Calculated properties

r²SCAN gives Ti3Mo2Tc2 (R-3m) a bulk elastic modulus of 210 GPa. r²SCAN+rVV10 predicts that Na3Zn4InF12 (Pmc2_1) has a bulk elastic modulus of 76 GPa. r²SCAN+U predicts that LaVO3 (Pnma) has a bulk elastic modulus of 177 GPa. GGA-PBEsol predicts that Li3MgTaO5 (P-1) has a bulk elastic modulus of 101 GPa.